DFT results

Q: What does r²SCAN+rVV10 give for monolayer GaInS<sub>2</sub>Se in the α-In<sub>2</sub>Se<sub>3</sub> structure (bottom to top: S-Ga-Se-In-S) (relaxed from a polar start, tetrahedral metal below and octahedral metal above) (remark: not checked against measurements; another form is lower than the polar one)?
A: The Ga–Se distance, CN(Ga) = 4 is 2.31 Å, the Ga–S distance, CN(Ga) = 4 is 2.39 Å, the In–S distance, CN(In) = 6 is 2.52 Å and the In–Se distance, CN(In) = 6 is 2.81 Å.